First-principles data

compound  space group  theory  computed least direct gap [eV]  computed band gap with spin-orbit coupling [eV]
cubic PuURb$_{2}$O$_{6}$  Fm$\bar{3}$m  r²SCAN+U  1.71  1.34
monoclinic TiIn$_{2}$F$_{6}$  C2/m  HSE06  2.31  2.10